Simulation summary

Q: What does LAK on r2SCAN geometries give for an O atom (bonded to 2 In and 2 Zn; 3.40 Å from the defect) at an O vacancy (charge 0; the missing O was bonded to 2 In and 1 Zn; nearest metals Zn at 1.7 Å, In at 1.8 Å, In at 2.3 Å, Ga at 3.2 Å and Ga at 3.2 Å) in InGaZnO₄ (amorphous, quench rate = 270 K/ps) (remark: such values missed their lab check; a learned potential made the glass)?
A: The ¹⁷O quadrupolar coupling constant C_Q is 2.53 MHz.